DFT results

Within r²SCAN+rVV10, the CO₂TeF₆(221) surface [#65] is found to have a surface energy of 0.12 J/m².

Within r2SCAN meta-GGA, Bi₂AuRh [#164] is found to have a net magnetization of 0.00 μB/atom.

Within r2SCAN meta-GGA, Zn₉Pd₉Si₂ [#14] is found to have a net magnetization of 0.00 μB/atom.

CuRbCs₄O₃ [#12] was studied in r2SCAN meta-GGA, where its calculated band gap equals 1.56 eV.

Within DFT-LDA, the V₂Mg₂C(0001) surface [#164] is found to have a surface energy of 0.83 J/m².

Within r2SCAN meta-GGA, Ni₄YB [#191] is found to have a formation enthalpy of -0.46 eV atom⁻¹.

Al₁₀Ga₂BeZn₅O₂₄ [#5] was studied in r2SCAN meta-GGA, where its ε_∞ (r2SCAN) equals 3.28.

Within HSE06 hybrid DFT, CaScAl3O7 [P21/c] is found to have an average volume per atom of 13.5 A^3/atom.

Within r2SCAN meta-GGA, In₅LiSe₈ [#166] is found to have an ionisation energy of a hydrogen-like donor of 3.6 meV, an a_B* of a hydrogen-like donor of 118.0 Å and a static dielectric constant for point-charge screening of 16.8.

Within r2SCAN meta-GGA, the (301) surface of Zr3Ni [Pnma] (no spin) is found to have a surface energy of 1.81 J/m².

Within r2SCAN meta-GGA, a neutral Ni vacancy in NiPt2Si3 [Pnma] is found to have a vacancy-induced change in total magnetic moment of 0.00 μ_B.

Ca2NiO4 [Cmce] was studied in r2SCAN meta-GGA, where its net magnetization equals 0.00 μB/atom.

ZnGeI2Br4 [C2/c] was studied in r2SCAN meta-GGA, where its crystal density equals 3.53 g/cm3, its decomposition energy (negative if stable) equals 25 meV/atom and its E_coh per atom equals 2.34 eV atom⁻¹.

Hf2N2Te [P21/m] was studied in r2SCAN meta-GGA, where its bulk modulus B equals 108 GPa.

TlZr2AsTe2 [P-3m1] was studied in the RPA on formation and cohesion (on r²SCAN's orbitals) (remark: from hcp Zr), where its ACFDT-RPA formation energy equals -0.96 eV atom⁻¹.

Mg₂LuSbO₆ [#148] was studied in r2SCAN meta-GGA, where its formation enthalpy equals -2.72 eV atom⁻¹.

TaTiAgO₅ [#12] was studied in r2SCAN meta-GGA, where its crystal density equals 5.80 g/cm3, its decomposition energy (negative if stable) equals 26 meV/atom and its E_coh per atom equals 6.33 eV atom⁻¹.

Within r2SCAN meta-GGA, Cu₃LaAs₂ [#164] is found to have a net magnetization of 0.00 μB/atom.

Within PET-MAD, TaTiC₂ [#141] (temperature: 1600) is found to have a thermal expansion anisotropy (α_max − α_min along the cell axes) from 300 K to 1600 K in MD with a universal potential of 0.6 ppm/°C.

Within r2SCAN meta-GGA, the Cd₂AgTlSe₂S₂(112) surface [#42] is found to have a surface energy of 0.38 J/m².

Within r2SCAN meta-GGA, Al₂Fe₉B₉ [#63] is found to have a maximum local magnetic moment of 2.02 μ_B, a net magnetization of 1.07 T, a magnitude of the spin polarization at the Fermi level of 40 % and a lowest energy among non-FM spin configurations, referenced to FM of 6 meV per magnetic atom.

Ta₂Sr₂O₇ [#63] was studied in DD-RSH-CAM with spin-orbit coupling, where its calculated bandgap difference (lowest direct − fundamental, DD-RSH-CAM) equals 0.00 eV.

Al₄GaTi₂Ge [#12] was studied in r2SCAN meta-GGA, where its net magnetization equals 0.00 μB/atom.

WTe2 [Pnma] was studied in r²SCAN+rVV10, where its net magnetization equals 0.00 μB/atom.